{"formula": "strontium copper indium oxide Sr2Cu3InO7", "sg": "Pmmm", "case": "8 GPa", "xc": "GGA-PBE", "first-shell In bond distance (max.) [angstrom]": 2.324, "relative change in volume ΔV/V_0 [%]": -5.609}